{"compound": "alpha-Ti2O3", "system": "ion: Cu, by: interstitial, directions: 1", "method": "a learned potential (on structures that it relaxed and DFT didn't)", "migration barrier for interstitial Cu along the easiest path, by a learned potential [eV]": 2.35}